r2SCAN gives an O atom (bonded to 3 In and 1 Zn; 2.86 Å from the defect) at an O vacancy holding one H (charge -1; as H on metal; the missing O was bonded to 2 In and 1 Ga; nearest metals In at 1.7 Å, In at 1.8 Å, In at 2.1 Å, In at 3.0 Å and In at 3.6 Å) in In-Ga-Zn oxide (amorphous, 4:1:1 metal atomic ratio) (remark: such values missed their lab check; a learned potential made the glass; it may ionize in a larger cell; metals trap two of the electrons, and in HSE06 such forms are almost never as stable as charge +1) a quadrupole coupling C_Q of ¹⁷O of 3.00 MHz and a field-gradient asymmetry η of 0.30.
LAK on r²SCAN geometries predicts that an O atom (bonded to 1 Ga and 3 Zn; 3.87 Å from the defect) at an O vacancy holding two H (charge 0; as two H on metals; the missing O was bonded to 4 In; nearest metals In at 2.1 Å, In at 2.3 Å, In at 2.3 Å, In at 2.5 Å and Zn at 3.5 Å) in InGaZnO4 (amorphous, low density, 5.53 g/cm³) (remark: such values missed their lab check; a learned potential made the glass; the structure isn't a minimum in HSE06) has a quadrupole coupling C_Q of ¹⁷O of 3.79 MHz.
HSE06 on r²SCAN geometries predicts that an O atom (bonded to 2 In and 1 Ga; 3.68 Å from the defect) at an O vacancy holding one H (charge -1; as H on metal; the missing O was bonded to 1 In, 1 Ga and 2 Zn; nearest metals Ga at 1.7 Å, Zn at 2.1 Å, In at 2.5 Å, Zn at 2.9 Å and Zn at 3.5 Å) in In-Ga-Zn oxide (amorphous, 4:2:3 metal atomic ratio) (remark: such values missed their lab check; a learned potential made the glass; it may ionize in a larger cell; metals trap two of the electrons, and in HSE06 such forms are almost never as stable as charge +1) has a quadrupole coupling C_Q of ¹⁷O of -4.34 MHz.
LAK on r²SCAN geometries predicts that an O atom (bonded to 3 In and 1 Ga; to 2 In and 1 Ga without the defect; 2.93 Å from the defect) at interstitial H (charge -1; as H on metal; nearest metals In at 1.8 Å, In at 1.9 Å, Ga at 3.1 Å, Ga at 3.3 Å and In at 3.3 Å) in In-Ga-Zn oxide (amorphous, 10:1:1 metal atomic ratio) (remark: such values missed their lab check; a learned potential made the glass; usually not the lowest form at this charge; includes a lasting rearrangement of the glass) has a quadrupole coupling C_Q of ¹⁷O of 3.04 MHz.
HSE06 on r²SCAN geometries predicts that an O atom (bonded to 2 In and 1 Ga; 3.64 Å from the defect) at interstitial H (charge -1; as a hydroxyl; nearest metals Ga at 2.4 Å, In at 2.5 Å, Ga at 3.0 Å, In at 3.3 Å and Ga at 3.3 Å) in In-Ga-Zn oxide (amorphous, 1:2:1 metal atomic ratio) (remark: such values missed their lab check; a learned potential made the glass; metals trap two of the electrons, and in HSE06 such forms are almost never as stable as charge +1; includes a lasting rearrangement of the glass) has a quadrupole coupling C_Q of ¹⁷O of 5.64 MHz.
HSE06 on r²SCAN geometries gives an O atom (bonded to 3 Ga; 3.94 Å from the defect) at an O vacancy (charge 0; the missing O was bonded to 3 Ga; nearest metals Ga at 1.5 Å, Ga at 1.7 Å, Ga at 2.0 Å, Ga at 2.8 Å and Ga at 3.1 Å) in amorphous Ga2O3 (remark: such values missed their lab check; a learned potential made the glass) a quadrupole coupling C_Q of ¹⁷O of 6.22 MHz.
r2SCAN gives an O atom (bonded to 2 Ga and 2 Zn; 2.74 Å from the defect) at interstitial H (charge -1; as H on metal; nearest metals Zn at 1.7 Å, Zn at 1.8 Å, Ga at 2.5 Å, Zn at 3.1 Å and Ga at 3.3 Å) in non-crystalline Ga-Zn oxide of metal composition Ga:Zn = 1:1 (remark: such values missed their lab check; a learned potential made the glass; usually not the lowest form at this charge; the sign means little, as η is near 1) a quadrupole coupling C_Q of ¹⁷O of 3.70 MHz and a field-gradient asymmetry η of 0.91.
LAK on r²SCAN geometries gives an O atom (bonded to 2 In and 2 Zn; 3.91 Å from the defect) at an O vacancy holding one H (charge -1; as H on metal; the missing O was bonded to 1 In and 3 Zn; nearest metals Zn at 1.5 Å, Zn at 1.7 Å, Zn at 1.8 Å, Zn at 2.6 Å and Zn at 2.9 Å) in non-crystalline In-Zn oxide of metal composition In:Zn = 1:3 (remark: such values missed their lab check; a learned potential made the glass; metals trap two of the electrons, and in HSE06 such forms are almost never as stable as charge +1; the sign means little, as η is near 1) a quadrupole coupling C_Q of ¹⁷O of -2.04 MHz.
HSE06 on r²SCAN geometries predicts that an O atom (bonded to 1 In and 2 Zn; 1.62 Å from the defect) at interstitial H (charge +1; as a hydroxyl; nearest metals Zn at 2.4 Å, Ga at 2.4 Å, In at 2.7 Å, Zn at 3.1 Å and In at 3.1 Å) in In-Ga-Zn oxide (amorphous, 1:3:2 metal atomic ratio) (remark: such values missed their lab check; a learned potential made the glass) has a quadrupole coupling C_Q of ¹⁷O of 4.03 MHz.
r2SCAN gives an O atom (bonded to 3 In and 1 Zn at 1.93 to 2.34 Å) in In-Ga-Zn oxide (amorphous, 2:1:1 metal atomic ratio) (defect-free quenched configuration #2) (remark: such values missed their lab check; a learned potential made the glass) a quadrupole coupling C_Q of ¹⁷O of -2.06 MHz and a field-gradient asymmetry η of 0.58.
HSE06 on r²SCAN geometries gives an O atom (bonded to 3 In; 2.77 Å from the defect) at an O vacancy holding one H (charge +1; as H on metal; the missing O was bonded to 3 In and 1 Zn; nearest metals In at 2.0 Å, Zn at 2.5 Å, In at 2.6 Å, In at 2.8 Å and In at 3.0 Å) in non-crystalline In-Zn oxide of metal composition In:Zn = 5:1 (remark: such values missed their lab check; a learned potential made the glass) a quadrupole coupling C_Q of ¹⁷O of 5.79 MHz.
r2SCAN predicts that an O atom (bonded to 4 In; 3.08 Å from the defect) at interstitial H (charge +1; as a hydroxyl; nearest metals In at 2.6 Å, In at 2.7 Å, Zn at 2.9 Å, In at 2.9 Å and In at 3.1 Å) in In-Ga-Zn oxide (amorphous, 3:1:1 metal atomic ratio) (remark: such values missed their lab check; a learned potential made the glass) has a quadrupole coupling C_Q of ¹⁷O of -2.73 MHz and a field-gradient asymmetry η of 0.59.
r2SCAN gives an O atom (bonded to 1 In, 1 Ga and 2 Zn; 2.79 Å from the defect) at an O vacancy holding one H (charge +1; as H on metal; the missing O was bonded to 1 In, 1 Ga and 1 Zn; nearest metals Ga at 1.8 Å, Zn at 1.9 Å, In at 2.2 Å, In at 3.5 Å and Ga at 3.5 Å) in In-Ga-Zn oxide (amorphous, 2:1:2 metal atomic ratio) (remark: such values missed their lab check; a learned potential made the glass) a quadrupole coupling C_Q of ¹⁷O of 3.34 MHz and a field-gradient asymmetry η of 0.29.
HSE06 on r²SCAN geometries gives an O atom (bonded to 1 In and 2 Ga; 3.10 Å from the defect) at an O vacancy holding two H (charge 0; as two H on metals; the missing O was bonded to 1 In and 2 Ga; nearest metals Ga at 1.8 Å, In at 2.1 Å, Ga at 2.9 Å, Ga at 3.0 Å and Ga at 3.3 Å) in non-crystalline In-Ga oxide of metal composition In:Ga = 1:1 (remark: such values missed their lab check; a learned potential made the glass; includes a lasting rearrangement of the glass) a quadrupole coupling C_Q of ¹⁷O of 5.94 MHz.
LAK on r²SCAN geometries predicts that an O atom (bonded to 4 In; 3.23 Å from the defect) at an O vacancy (charge +2; the missing O was bonded to 3 In; nearest metals In at 2.5 Å, In at 2.9 Å, In at 3.2 Å, In at 3.6 Å and In at 3.8 Å) in amorphous In2O3 (remark: such values missed their lab check; a learned potential made the glass; includes a lasting rearrangement of the glass) has a quadrupole coupling C_Q of ¹⁷O of -2.93 MHz.
r2SCAN gives an O atom (bonded to 2 In, 1 Ga and 1 Zn; 3.50 Å from the defect) at an O vacancy (charge 0; the missing O was bonded to 2 In and 1 Ga; nearest metals In at 1.7 Å, In at 1.9 Å, Ga at 2.3 Å, In at 3.3 Å and In at 3.7 Å) in In-Ga-Zn oxide (amorphous, 3:1:2 metal atomic ratio) (remark: such values missed their lab check; a learned potential made the glass; it may ionize in a larger cell) a quadrupole coupling C_Q of ¹⁷O of 1.31 MHz and a field-gradient asymmetry η of 0.67.